The (10-10) facet of zincite (ZnO) (11.2 Å slab) was studied in PBEsol, where its surface energy per unit area equals 1.01 J m⁻².

an ordered InAs₀.₄Sb₀.₆(100) slab (space group I-4m2) (6.9 Å slab) was studied in PET-OMAD-S (machine-learned potential), where its surface energy per unit area equals 0.47 J m⁻².

The (10-10) surface of Ti2Ga (space group P63/mmc) (3.9 Å film) was studied in vdW-DF-C09 (remark: doubtful: it includes the strain energy of another functional's geometry), where its surface energy per unit area equals 2.52 J m⁻².

Within PBE+D3(BJ), an antifluorite Li₂O(111) slab (10.6 Å slab) is found to have a surface energy per unit area of 1.04 J m⁻².